Simulation summary

Crystal	System	Theory	Remark	Isotropic ²⁹Si hyperfine coupling a [MHz]	Axial ²⁹Si hyperfine coupling b (A∥ = a + 2b) [MHz]
Si	Va_Si-In_Si associate, charge 0, spin 1/2, about C2h symmetry, nucleus: Si with 4 Si at 2.36 to 2.38 Å, 3.93 Å from the atom with the most spin, mean of 2 alike	DFT-HSE06	sensitive to the k-mesh; the isotropic part lacks core polarization	-10.4	-1.98